DFT results

## elementary step CH3C(O)CHC(CH2)O* + O* → CH2C(O)CHC(CH2)O* + OH* on Ru(0001)
rev-vdW-DF2 results
remark: this method missed its lab check; the barrier may be too low, as DFT didn't follow the whole path
transition-state energy relative to the separately adsorbed reactants: 1.19 eV

## conversion of surface-bound cyclo[CH(O)CHCHCHCH] to cyclo[CCH(O)CHCHCH] by O adatoms, with OH* as co-product, on Rh(211)
RPBE//rev-vdW-DF2 results
transition-state energy relative to the separately adsorbed reactants: 1.99 eV

## reaction MoCp(CO)2(NO)* + H* → Mo(CO)2(NO)* + CpH* on Mo(110)
r²SCAN+rVV10//rev-vdW-DF2 results
remark: the same calculation in rev-vdW-DF2 missed its lab check; only an estimate, as no saddle converged
transition-state energy relative to the separately adsorbed reactants: 3.59 eV

## elementary step CCHCH2CHC* + O* → CCHCHCHC* + OH* on Ir(111)
optB88-vdW//rev-vdW-DF2 results
remark: the same calculation in rev-vdW-DF2 missed its lab check; a much lower path may exist
transition-state energy relative to the separately adsorbed reactants: 1.28 eV